* solid Sn(C7H5O2)(Me)3 (C7H5O2 has SMILES O=c1cccccc1[O-]), molecular crystal, space group P21/c, 4 formula units per primitive cell: rev-vdW-DF2 (remark: this method missed its lab check on differences between like compounds; this functional's sublimation energies depend on the pseudopotentials) sublimation energy at 0 K without ZPE 101.6 kJ mol⁻¹, enthalpy of sublimation at 298 K, estimated as the static sublimation energy minus 2RT 96.6 kJ mol⁻¹, cohesive energy of the crystal relative to unrelaxed molecules 105.0 kJ mol⁻¹, ΔE_relax (isolated molecule, crystal geometry → optimized geometry) -3.5 kJ mol⁻¹